{"compound": "a shorted capacitor of tetragonal (P4mm) BaTiO3 (001) on SrO-ended SrRuO3(001) and under Al(001)", "system": "17 cation planes thick, ending in TiO2, cubic perovskite SrRuO3 and fcc Al strained to fit the film, abrupt single-domain model, polarized away from the top interface, reached by spontaneous reversal from the opposite polarity, planes counted from the interface that the polarization points away from", "method": "r2SCAN+rVV10", "remark": "not checked against measurements; an electrode reconstructed", "DOS(EF) of cation plane 13 [per eV per cation]": 0.010, "DOS(EF) of cation plane 14 [per eV per cation]": 0.00011, "DOS(EF) of cation plane 15 [per eV per cation]": 0.0057, "DOS(EF) of cation plane 16 [per eV per cation]": 0.0014, "DOS(EF) of cation plane 17 [per eV per cation]": 0.072}